{"compound": "B2 MgLi", "space_group": "Pm-3m", "system": "(110) surface, 19.4 Å film", "method": "MEAM (force field)", "surface energy [J/m2]": 0.58}
{"compound": "(010)-oriented ordered Cd0.75Zn0.25O surface", "space_group": "No. 12", "system": "thickness t = 4.9 Å", "method": "GGA-PBE", "surface energy [J/m2]": 1.15}
{"compound": "(010)-oriented Ti3MoCN surface", "space_group": "No. 44", "system": "thickness t = 8.4 Å", "method": "PBE+rVV10L", "remark": "doubtful: it includes the strain energy of another functional's geometry", "surface energy [J/m2]": 2.24}
{"compound": "Mg2AsCl", "space_group": "R3m", "system": "(11-20) surface, 4.4 Å film", "method": "RPBE", "remark": "doubtful: it includes the strain energy of another functional's geometry", "surface energy [J/m2]": 0.26}
{"compound": "(10-10)-oriented wurtzite CdS surface", "system": "thickness t = 7.3 Å", "method": "r²SCAN", "remark": "doubtful: it includes the strain energy of another functional's geometry", "surface energy [J/m2]": 0.40}
{"compound": "(10-11)-oriented SnP3 surface", "space_group": "No. 166", "system": "thickness t = 5.4 Å", "method": "r²SCAN", "remark": "doubtful: it includes the strain energy of another functional's geometry", "surface energy [J/m2]": 0.37}
{"compound": "(11-20)-oriented CoCu surface", "space_group": "No. 187", "system": "thickness t = 8.7 Å", "method": "MACE-MPA-0 (machine-learned potential)", "surface energy [J/m2]": 1.82}
{"compound": "(010)-oriented TaVO5 surface", "space_group": "No. 11", "system": "thickness t = 3.7 Å", "method": "PET-OMAD-S (machine-learned potential)", "surface energy [J/m2]": 0.53}
{"compound": "(010)-oriented C54 TiSi2 surface", "space_group": "No. 70", "system": "thickness t = 10.2 Å", "method": "vdW-DF-C09", "remark": "doubtful: it includes the strain energy of another functional's geometry", "surface energy [J/m2]": 2.44}
{"compound": "GaAlNAs", "space_group": "R3m", "system": "(11-20) surface, 3.5 Å film", "method": "PW91", "remark": "doubtful: it includes the strain energy of another functional's geometry", "surface energy [J/m2]": 0.12}
{"compound": "(010)-oriented BAlN2 surface", "space_group": "No. 31", "system": "thickness t = 20.2 Å", "method": "RPBE", "remark": "doubtful: it includes the strain energy of another functional's geometry", "surface energy [J/m2]": 5.06}
{"compound": "(001)-oriented FeAs4 surface", "space_group": "No. 15", "system": "thickness t = 14.8 Å", "method": "LDA+U", "remark": "doubtful: it includes the strain energy of another functional's geometry", "surface energy [J/m2]": 1.02}